Computed values

Crystal  Case  Functional  Remark  Result
bare Ta(110) surface  surface Ta atom (bonded to H and 10 Ta; level with the adsorbate-free surface's top heavy atom; one of 2 alike) beside reacted C2H4 (split into C2H2 (on Ta) and 2 × H (on Ta)), coverage 0.81 per nm²  r2SCAN on r2SCAN+rVV10 geometries  other products may be lower  ground-state QTAIM charge of Ta 0.10 e; Ta Bader charge (core-hole state, incl. hole charge) -0.61 e
Ta substituting for Ti in amorphous Ru50Ti50  mean over sites  r²SCAN  a learned potential made the glass  net Bader charge of Ta 0.97 e; QTAIM atomic volume of Ta 14.4 Å^3; magnetic moment on Ta 0 μB; distance from Ta to its nearest neighbor 2.52 Å